Calculated properties

[r2SCAN] Mg4NbPt5 in P4/mmm: unscreened plasma energy of the conduction electrons = 5.71 eV, lowest of the three principal unscreened plasma energies = 5.28 eV, lowest bulk plasmon energy = 16.16 eV, localised surface plasmon Q factor (−ε1/ε2) for 633 nm light = 0.54, opaque-surface solar absorptance α_sol = 32 %, T_vis of a 10 nm film = 27 %
[r2SCAN] Ca₂ZnIn in Fm3̄m: unscreened plasma energy of the conduction electrons = 5.46 eV, lowest bulk plasmon energy = 10.66 eV, localised surface plasmon Q factor (−ε1/ε2) for 633 nm light = 0.36, opaque-surface solar absorptance α_sol = 35 %, T_vis of a 10 nm film = 33 %, mean imaginary part of the interband dielectric function from 800 to 2500 nm = 15
[r2SCAN] Rh₂FeAl in P4/mmm: unscreened plasma energy of the conduction electrons = 4.64 eV, lowest of the three principal unscreened plasma energies = 3.84 eV, lowest bulk plasmon energy = 19.38 eV, opaque-surface solar absorptance α_sol = 46 %, T_vis of a 10 nm film = 21 %, spectral extent of optical hyperbolicity = 0.00 eV
[r2SCAN] Zr₃Zn₄ in I4/mmm: unscreened plasma energy of the conduction electrons = 4.32 eV, lowest of the three principal unscreened plasma energies = 2.65 eV, lowest bulk plasmon energy = 15.38 eV, localised surface plasmon Q factor (−ε1/ε2) for 633 nm light = 0.00, opaque-surface solar absorptance α_sol = 40 %, T_vis of a 10 nm film = 23 %
[r2SCAN] NbGa₂ in Pnma: unscreened plasma energy of the conduction electrons = 2.79 eV, lowest of the three principal unscreened plasma energies = 2.38 eV, lowest bulk plasmon energy = 16.96 eV, opaque-surface solar absorptance α_sol = 48 %, T_vis of a 10 nm film = 19 %, spectral extent of optical hyperbolicity = 0.00 eV
[r2SCAN] Y3IrAu2 in P4/mmm: unscreened plasma energy of the conduction electrons = 5.35 eV, lowest of the three principal unscreened plasma energies = 4.54 eV, lowest bulk plasmon energy = 12.02 eV, localised surface plasmon Q factor (−ε1/ε2) for 633 nm light = 0.41, opaque-surface solar absorptance α_sol = 38 %, T_vis of a 10 nm film = 51 %
[r2SCAN] Mg₃Ta₂Al₁₈ in Fd3̄m: unscreened plasma energy of the conduction electrons = 2.50 eV, lowest bulk plasmon energy = 16.29 eV, localised surface plasmon Q factor (−ε1/ε2) for 633 nm light = 0.25, opaque-surface solar absorptance α_sol = 31 %, T_vis of a 10 nm film = 12 %, mean imaginary part of the interband dielectric function from 800 to 2500 nm = 65
[r2SCAN+rVV10] LaPd₂Bi₂ in P2₁/m: unscreened plasma energy of the conduction electrons = 3.71 eV, lowest of the three principal unscreened plasma energies = 2.96 eV, lowest bulk plasmon energy = 11.16 eV, opaque-surface solar absorptance α_sol = 44 %, T_vis of a 10 nm film = 28 %, spectral extent of optical hyperbolicity = 0.00 eV
[r2SCAN] Pd₃Au₄In in Immm: unscreened plasma energy of the conduction electrons = 6.08 eV, lowest of the three principal unscreened plasma energies = 5.32 eV, localised surface plasmon Q factor (−ε1/ε2) for 633 nm light = 0.38, opaque-surface solar absorptance α_sol = 34 %, T_vis of a 10 nm film = 28 %, spectral extent of optical hyperbolicity = 0.00 eV
[r2SCAN] Sr₃Sn₄Sb in I4/mcm: unscreened plasma energy of the conduction electrons = 2.07 eV, lowest of the three principal unscreened plasma energies = 1.86 eV, lowest bulk plasmon energy = 12.35 eV, localised surface plasmon Q factor (−ε1/ε2) for 633 nm light = 0.03, opaque-surface solar absorptance α_sol = 48 %, T_vis of a 10 nm film = 26 %
[r2SCAN] Ba2PdCuAl6 in R-3m: unscreened plasma energy of the conduction electrons = 3.16 eV, lowest of the three principal unscreened plasma energies = 3.08 eV, lowest bulk plasmon energy = 11.61 eV, opaque-surface solar absorptance α_sol = 42 %, T_vis of a 10 nm film = 18 %, spectral extent of optical hyperbolicity = 0.00 eV
[r2SCAN] YSc₅Al₄ in P4/mmm: unscreened plasma energy of the conduction electrons = 2.44 eV, lowest of the three principal unscreened plasma energies = 1.73 eV, lowest bulk plasmon energy = 13.89 eV, localised surface plasmon Q factor (−ε1/ε2) for 633 nm light = 0.06, opaque-surface solar absorptance α_sol = 42 %, T_vis of a 10 nm film = 21 %
[r2SCAN] Zr₄SiTe₂ in I4/mcm: unscreened plasma energy of the conduction electrons = 1.85 eV, lowest of the three principal unscreened plasma energies = 1.47 eV, lowest bulk plasmon energy = 18.03 eV, opaque-surface solar absorptance α_sol = 50 %, T_vis of a 10 nm film = 30 %, spectral extent of optical hyperbolicity = 0.00 eV
[r2SCAN] Sr₂Ga₅Ge in Cmcm: unscreened plasma energy of the conduction electrons = 2.87 eV, lowest of the three principal unscreened plasma energies = 2.54 eV, lowest bulk plasmon energy = 12.88 eV, opaque-surface solar absorptance α_sol = 43 %, T_vis of a 10 nm film = 17 %, spectral extent of optical hyperbolicity = 0.00 eV
[r2SCAN] La2RhPd3P4 in P-4m2: unscreened plasma energy of the conduction electrons = 3.44 eV, lowest of the three principal unscreened plasma energies = 2.42 eV, lowest bulk plasmon energy = 16.45 eV, opaque-surface solar absorptance α_sol = 47 %, T_vis of a 10 nm film = 31 %, spectral extent of optical hyperbolicity = 0.00 eV
[r2SCAN] LaAu₄Ga₂Al in R3̄m: unscreened plasma energy of the conduction electrons = 5.02 eV, lowest of the three principal unscreened plasma energies = 3.61 eV, lowest bulk plasmon energy = 12.03 eV, localised surface plasmon Q factor (−ε1/ε2) for 633 nm light = 0.45, opaque-surface solar absorptance α_sol = 32 %, T_vis of a 10 nm film = 22 %